{"compound": "aqueous cleavage of the Si-O bond of Si(CH=CH2)(CH3)2-OSiH3 (a cluster model of a silylated oxide or low-k film) by HF with H3O⁺", "system": "3 extra explicit H2O, [preassociated etchant] = 1 M, direct route, no adduct", "method": "ωB97M-V/C-PCM//B3LYP-D4", "remark": "this method missed its lab check", "Gibbs energy of the reactant complex relative to the separated reactants (25 °C) [kJ/mol]": 29.9, "Gibbs energy of the transition state relative to the separated reactants (Si-F forms, Si-O breaks and 3 H transfers, 25 °C) [kJ/mol]": 83.0, "Gibbs energy of the product complex relative to the separated reactants (25 °C) [kJ/mol]": 16.1}
{"compound": "Si₄₀O₄₀N₁₈C₁₀H₁₄ model of amorphous SiOCN with 11 at.% hydrogen", "system": "reaction Si-O + CH3OH → Si-OCH3 + H-O of one molecule with one Si-O bond, single 1.63 Å bond picked for low TS energy, attacked Si 4-fold coordinated by O, leaving O 2-fold coordinated by Si, bond angle at that O 144°", "method": "r²SCAN on r²SCAN+rVV10 geometries", "remark": "the same calculation in r2SCAN+rVV10 missed its lab check on reaction energies; the glass is a bond-switching model", "reaction energy (from the free gas and the empty glass, negative if favourable) [eV]": -0.46}